Calculated properties

Compound & Case & Functional & Remark & Forward barrier height from the neighboring reactant-side minimum to the saddle point [eV] & Reverse barrier from the local minimum just after the transition state [eV] \\
\hline
CH3C(O)CHC(CH2)O(ads) → CH2C(O)CHC(CH2)O(ads) + H(ads) on the Rh(100) surface & - & non-spin-polarized r2SCAN+rVV10//rev-vdW-DF2 in VASP & the same calculation in rev-vdW-DF2 missed its lab check; these minima needn't be the lowest & 0.133 & 0.653 \\
the reaction Al(acac)Cl* → Al(acac)* + Cl* on RuAl(110) & acac: acetylacetonate & non-spin-polarized r2SCAN+rVV10//rev-vdW-DF2 in VASP & the same calculation in rev-vdW-DF2 missed its lab check; these minima needn't be the lowest & 0.234 & 0.109 \\